Computed values

CCHCHC adsorbed on Ir(111)
functional: rev-vdW-DF2
smallest bond length between C of the adsorbate and Ir of the surface: 2.00 Å
length of the longest C-C bond within the adsorbed species: 1.49 Å
intra-adsorbate C–H bond length: 1.09 Å